First-principles data

Within r2SCAN+rVV10, a free-standing (211) film of 5 cation layers cut from antipolar orthorhombic (Pbca) ZrO2 (indexed on a 10.1 × 5.3 × 5.1 Å cell, at +3% biaxial strain, bare) (remark: not checked against measurements) is found to have an effective CN in cation plane 1, numbered from the surface inward and averaged over both faces of 5.2, an effective CN in cation plane 2, numbered from the surface inward and averaged over both faces of 6.7 and an effective CN in cation plane 3, numbered from the surface inward and averaged over both faces of 6.8.

a polar o-phase (Pca21) Hf$_{0.5}$Zr$_{0.5}$O$_{2}$ (111) film with 5 layers of metal ions and vacuum on both sides (polarization along the c axis, alternating Hf/Zr layers, OH⁻ added to the positive side and H⁺ to the negative side, 2 of each per 45 Å² surface cell) was studied in r2SCAN+rVV10 (remark: not checked against measurements; it may have no barrier to the lower form; only metastable), where its effective coordination number in cation layer 1, counted from the positively polarized surface equals 5.9, its effective coordination number in cation layer 2, counted from the positively polarized surface equals 6.8, its effective coordination number in cation layer 3, counted from the positively polarized surface equals 6.8, its effective coordination number in cation layer 4, counted from the positively polarized surface equals 6.6 and its effective coordination number in cation layer 5, counted from the positively polarized surface equals 6.0.

Within r2SCAN+rVV10, a polar o-phase (Pca21) HfO$_{2}$ (101) film with 8 layers of metal ions and vacuum on both sides (polar along c, each face carrying 3 H$_{2}$O per 36 Å² surface cell) (remark: not checked against measurements; it may have no barrier to the lower form; only metastable) is found to have an effective coordination number in cation layer 1, counted from the positively polarized surface of 6.5, an effective coordination number in cation layer 2, counted from the positively polarized surface of 6.6, an effective coordination number in cation layer 3, counted from the positively polarized surface of 6.6, an effective coordination number in cation layer 4, counted from the positively polarized surface of 6.6, an effective coordination number in cation layer 5, counted from the positively polarized surface of 6.6 and an effective coordination number in cation layer 6, counted from the positively polarized surface of 6.5.